| Compound | Space group | Method | Modulus of elasticity in shear [GPa] | Young's modulus (Y) [GPa] | Negative ratio of transverse to axial strain | Calculated density [g/cm³] | Bulk modulus [GPa] | A_U | lab value |
|---|---|---|---|---|---|---|---|---|---|
| AgNpO₅Se | P1̄ | DFT-r2SCAN | 26.0 | 68.2 | 0.31 | 7.04 | 58.6 | 1.8 | - |
| C15 Ir₂Ca | - | DFT-r2SCAN | 73.1 | 193 | 0.32 | 13.2 | 181 | 0.21 | - |
| C22H18CuEr2N2O18 | P-1 | r2SCAN+rVV10 | 10.1 | 26.3 | 0.30 | 2.64 | 18.5 | 2.8 | - |
| SrCrF5 | C2/c | r2SCAN+U | 26.7 | 71.1 | 0.33 | 3.55 | 69.1 | 8.6 | - |
| Cr₂Cs₃Cl₉ | P6₃/mmc | r2SCAN+U+rVV10 | 9.4 | 23.7 | 0.26 | 3.47 | 16.2 | 0.15 | - |
| CuPd₃SrB | P6/mmm | DFT-r2SCAN | 53.5 | 140 | 0.31 | 8.30 | 120 | 0.26 | - |
| RuFeNb₂As₂ | Pm | DFT-r2SCAN | 86.3 | 226 | 0.31 | 8.36 | 199 | 0.02 | - |
| GaIn₂Mg₇ | P3m1 | DFT-r2SCAN | 17.5 | 46.2 | 0.32 | 3.35 | 42.9 | 2.8 | - |
| Ga₄Fe₃Zr₂ | Fmmm | DFT-r2SCAN | 67.6 | 173 | 0.28 | 7.59 | 131 | 1.2 | - |
| C₄H₁₄F₅InN₂ | Ibam | r2SCAN+rVV10 | 13.2 | 35.0 | 0.32 | 2.31 | 28.8 | 1.7 | - |
| CoMnCaGe₂ | I4̄m2 | DFT-r2SCAN | 54.6 | 132 | 0.21 | 5.74 | 74.4 | 0.13 | - |
| Ni₃Co₅ | Cmmm | DFT-r2SCAN | 74.8 | 201 | 0.35 | 9.18 | 219 | 10 | - |
| ScMgAu2 | Fm-3m | DFT-r2SCAN | 38.4 | 103 | 0.34 | 10.5 | 106 | 0.82 | - |
| AgPt₄Sr | F4̄3m | DFT-r2SCAN | 59.0 | 157 | 0.33 | 14.6 | 153 | 0.16 | - |
| MgFeC₂O₆ | P1̄ | r2SCAN+U | 54.3 | 142 | 0.30 | 3.49 | 116 | 0.99 | MgFeC2O6 (pistomesite, R-3c): density = 3.42 g/cm³ (single crystal) |
| YMg2SnN | P4/mmm | DFT-r2SCAN | 69.1 | 165 | 0.19 | 4.85 | 88.7 | 0.55 | - |
| TaCo5Ga4 | P4/mmm | DFT-r2SCAN | 92.7 | 236 | 0.28 | 10.2 | 175 | 0.46 | - |
| ZnPd₆V | P4/mmm | DFT-r2SCAN | 65.6 | 175 | 0.34 | 10.8 | 179 | 1.3 | - |
| Ag₅Zr | P4/mmm | DFT-r2SCAN | 28.9 | 79.2 | 0.37 | 9.64 | 102 | 1.7 | - |
| Cu3ScS3 | R-3 | DFT-r2SCAN | 43.1 | 111 | 0.29 | 4.85 | 89.3 | 0.20 | - |
| Y11In6Si4 | I4/mmm | DFT-r2SCAN | 44.7 | 111 | 0.24 | 5.52 | 69.8 | 0.05 | - |
| SrPt3 | R-3m | DFT-r2SCAN | 62.2 | 164 | 0.32 | 14.5 | 150 | 0.23 | - |
| Pt₂CoSc₃ | Cmmm | DFT-r2SCAN | 57.2 | 150 | 0.31 | 9.45 | 134 | 0.09 | - |
| C₆H₁₆F₂N₂O₆SU | P1̄ | r2SCAN+rVV10 | 11.0 | 29.3 | 0.33 | 2.82 | 27.7 | 1.8 | - |
| Mg2Zn | I4/mcm | DFT-r2SCAN | 15.3 | 41.9 | 0.36 | 3.25 | 51.4 | 5.2 | - |
| YSc3Se6 | P21/m | DFT-r2SCAN | 31.7 | 80.7 | 0.27 | 4.87 | 57.1 | 0.62 | - |
| Ir₃Ti₂Mg | P4/mmm | DFT-r2SCAN | 96.3 | 246 | 0.28 | 12.9 | 182 | 0.29 | - |
| Hf₄C₂SbAs | P6̄m2 | DFT-r2SCAN | 71.5 | 188 | 0.31 | 11.7 | 165 | 1.4 | - |
| SnKAs | P6₃mc | r2SCAN+rVV10 | 19.7 | 48.7 | 0.24 | 4.16 | 30.3 | 0.11 | - |
| Al₂La₅Ge | I4/mcm | DFT-r2SCAN | 23.7 | 60.8 | 0.28 | 5.69 | 45.8 | 0.61 | - |
| InAuTb | P6̄2m | DFT-r2SCAN | 40.6 | 106 | 0.31 | 11.4 | 93.0 | 2.1 | - |
| YRuIn | P-62m | DFT-r2SCAN | 25.1 | 69.9 | 0.39 | 8.00 | 107 | 2.9 | - |